Simulation summary

Crystal & Space group & Theory & Remark & Total magnetic moment per atom [μB/atom] \\
\hline
FeMnSc2C2 & P-42m, No. 111 & DFT (r2SCAN) & - & 0.0 \\
PtBaO3 & Pnma, No. 62 & DFT (r2SCAN) & - & 0.0 \\
Co6Mn3Ge2As & I4/mmm, No. 139 & DFT (r2SCAN) & - & 1.3 \\
KClO4 & P-4, No. 81 & DFT-PBE & - & 0.0 \\
Sn3Sc2Y3 & P6_3/mcm, No. 193 & DFT (r2SCAN) & the magnetic order is undecided & 0.1 \\
LiAuIn2 & Cmcm & DFT (r2SCAN) & - & 0.0 \\
dolomite-type MgCdC2O6 & - & r2SCANh & - & 0.0 \\
PaCs3O4 & I-4m2, No. 119 & DFT (r2SCAN) & - & 0.0 \\
L10 InMg & - & DFT (r2SCAN) & - & 0.0 \\
LuSeI & Pmmn, No. 59 & DFT (r2SCAN) & - & 0.0 \\
CdMnIrO6 & P-31c & DFT (r2SCAN) & - & 0.0 \\
PtFe3C & Pm-3m, No. 221 & DFT (r2SCAN) & - & 1.7 \\